Calculated properties

Compound; Space group; System; Functional; Remark; Result
ZrSeTe; P63mc; -; r²SCAN+D3(BJ); -; volume 28.9 Å³/atom
Ba2SBr2; R-3m; -; BEEF-vdW; -; volume 40.4 Å³/atom
CdClI; P21/m; +3.6% strain along the [001] axis, no transverse cell relaxation; r²SCAN+D3(BJ); -; mean electron effective mass 0.33 m_e
Pd4Co5; I4/mmm; FM ordering; DFT-r2SCAN; -; "density of states within about 0.2 eV of the Fermi level 0.793 states/eV per atom; spin polarisation near the Fermi level -66.39 %; largest spin moment on one atom 2.091 μB"
Ba3CaCo2O8; P-3m1; -; DFT-r2SCAN; not the ground state; net magnetic moment 0.71 μB/atom
BaIrRhP2; I-4m2; -; DFT (LDA); -; density of states within about 0.2 eV of the Fermi level 0.531 states/eV per atom
MnPd2Ga; Fm-3m; -; LDA+SOC; -; net magnetic moment 1.02 μB/atom
KMoOsO6; P312; -; LDA+U; -; net magnetic moment 0.16 μB/atom